DFT results

1. KLiPaS3 (P21/m): r²SCAN+rVV10 electron mass (along b) 5.1 m_e, electron mass (at 6° from a) 15 m_e
2. C22H28Cl6O2Sn2 (P-1): r²SCAN+rVV10 mean Bader charge (Sn) 1.94 e, mean Bader charge (H) 0.04 e, mean Bader charge (C) 0.03 e, mean Bader charge (O) -1.12 e, mean Bader charge (Cl) -0.60 e
3. Ca3Ni2Ge4 (C2/m): r²SCAN wavelength (dip in reflectance) 470 nm, reflectance (dip in reflectance) 39 %
4. YSc3Mg2 (P4/mmm): r²SCAN log moment slope with log volume 0.02, hydrostatic bulk modulus 48.5 GPa
5. Cs2PaI2Br4 (C2/m): r²SCAN+rVV10 magnetisation 0.032 T
6. stillwellite-type PrGeBO5 (P31): r²SCAN shifted to the HSE06 gap (remark: 4f levels left out) onset of direct absorption at 1 per μm 6.62 eV, calculated onset above band gap 0.59 eV, onset of direct absorption at 10 per μm 7.25 eV, direct absorption at 589 nm 0.00 per μm, efficiency of an ideal solar cell 0.5 μm thick by direct absorption 0.0 %
7. (C4H6O2N2)(C4H4O4) (P-1): r²SCAN+rVV10 mean electron mass 2.10 electron masses
8. RuPd3As2 (Ibam): r²SCAN (remark: metallic, and in good metals electrons carry most of the heat) bulk over shear modulus 5.17, longitudinal sound speed 4.32 km/s, transverse sound speed 1.69 km/s, mean sound speed 1.92 km/s, Debye temperature 227 K, minimum lattice thermal conductivity 0.68 W/(m K)
9. NbVMoO6 (C2/c): r²SCAN+U net moment 0.44 μB per atom
10. Rb3UNp2S6 (C2/m): HSE calculated band gap 0.75 eV
11. MnSn2Se3 (Pnma): r²SCAN+rVV10 electron mass (along a) 0.23 m_e, electron mass (along b) 0.26 m_e, electron mass (along c) 0.87 m_e
12. Sc6Se5 (C2/m): r²SCAN resistivity times mean free path along worst axis 29.2 ×10⁻¹⁶ Ω m²
13. Pt8CuGa2 (C2/m): r²SCAN permittivity at 633 nm (ε1) -11, permittivity at 633 nm (ε2) 24
14. SnTa3Se6 (P63/mcm): r²SCAN interband ε2 (0.5 eV) 3.1, interband ε2 (0.75 eV) 1.5, interband ε2 (1 eV) 2.0, interband ε2 (1.25 eV) 1.8, interband ε2 (1.5 eV) 4.9, interband ε2 (2 eV) 8.8
15. C6H8Cu2Mo3N6O10 (P-1): r²SCAN+rVV10 mean Bader charge (Cu) 0.81 e, mean Bader charge (Mo) 2.74 e, mean Bader charge (C) 0.83 e, mean Bader charge (O) -1.01 e, mean Bader charge (N) -1.00 e, mean Bader charge (H) 0.16 e
16. Cs2YAcS4 (P2/m): r²SCAN+SOC valence spin splitting 0.00 meV, valence spin splitting coefficient α 0.00 eV Å, conduction spin splitting 0.00 meV, conduction spin splitting coefficient α 0.00 eV Å
17. NaMg(CO3)2 (R-3): r²SCAN volume 10.8 Å³ per atom
18. AcNiSbH (P3m1): r²SCAN states at the Fermi level 0.45 per eV per atom
19. Nb4GaC2As (P-6m2): r²SCAN elastic constant (C11) 326 GPa, elastic constant (C12) 97.3 GPa, elastic constant (C13) 157 GPa, elastic constant (C33) 296 GPa, elastic constant (C44) 158 GPa
20. Cu2Al2Se3S (C2): r²SCAN quadrupole coupling size (Al) 1.02 MHz, highest NQR line (Al) 0.303 MHz, field gradient Vzz (S) -4.05 ×10²¹ V/m², field gradient's asymmetry (S) 0.91, quadrupole coupling size (S) 6.80 MHz, highest NQR line (S) 3.83 MHz
21. Na2YPaS4 (P2/m): r²SCAN calculated band gap 0.00 eV
22. SrPd3B (Pm-3m): r²SCAN mean Bader basin volume (Sr) 16.1 Å³, mean Bader basin volume (Pd) 19.6 Å³, mean Bader basin volume (B) 7.9 Å³
23. BaPd6As4 (P-6m2): r²SCAN unscreened plasma energy of free electrons 3.77 eV, least unscreened plasma energy over polarisations 3.43 eV, lowest plasmon 14.25 eV, plasmonic quality −ε1/ε2 at 633 nm 0.38, sunlight absorbed by an opaque piece 41 %, daylight through a 10 nm film 39 %
24. Sr3Ag7Ga2 (R-3m): r²SCAN resistivity times mean free path along worst axis 21.1 ×10⁻¹⁶ Ω m²